Calculated properties

Ba8PtSi2O14 (space group C2/m)
functional: DFT-r2SCAN
bulk modulus K: 82 GPa

intermetallic La₂Ni₄Zn₅ (space group Fmmm)
functional: DFT-r2SCAN
bulk modulus K: 98 GPa

intermetallic YPd₅Al₂ (space group I4/mmm)
functional: DFT-r2SCAN
bulk modulus K: 148 GPa

Ba₂MoO₃F₄ (space group Cc)
functional: DFT-r2SCAN
bulk modulus K: 64 GPa

intermetallic LaCo₄Zn₈ (space group I4/mmm)
functional: DFT-r2SCAN
bulk modulus K: 105 GPa

Y3IrCu2Al3 (space group P-62m)
functional: DFT-r2SCAN
bulk modulus K: 94 GPa

nickel zirconium tin oxide (Ni₂ZrSnO₆) (space group R3)
functional: r²SCAN+U
bulk modulus K: 190 GPa

strontium gallium phosphide (Sr₄GaP₄) (space group P4₂/nmc)
functional: r²SCAN+rVV10
bulk modulus K: 52 GPa